First-principles data

Q: What does transition-state theory on rev-vdW-DF2//r2SCAN+rVV10 (no better than guessing on published processes) give for the initial uptake of MoCl5 after the inhibitor butanethiol (100 Pa; a layer with a one-molecule gap in each cell wherever it stays) on clean (001) surface of C54-phase TiSi2 compared with an amorphous SiO2 surface bearing 4.1 OH/nm² (precursor at 10 Pa) (remark: this method missed its lab check on sticking probabilities; first steps on ideal surfaces, not a film's selectivity; one patch of a glass that a learned potential made; the limits are for a further step that takes 1 s or no time; the slab has a lower form; this approach missed its lab check on selectivity; uptake on SiO2 may be too low; uptake on TiSi2(001) is rough)?
A: The lower limit of log10 of the uptake rate on TiSi2(001) over that on SiO2 (250 °C) is -10.7, the lower limit of log10 of the uptake rate on TiSi2(001) over that on SiO2 (400 °C) is -11.2, the lower limit of log10 of the uptake rate on TiSi2(001) over that on SiO2 (550 °C) is -11.6, the upper limit of log10 of the uptake rate on TiSi2(001) over that on SiO2 (250 °C) is 2.0, the upper limit of log10 of the uptake rate on TiSi2(001) over that on SiO2 (400 °C) is 2.2 and the upper limit of log10 of the uptake rate on TiSi2(001) over that on SiO2 (550 °C) is 2.7.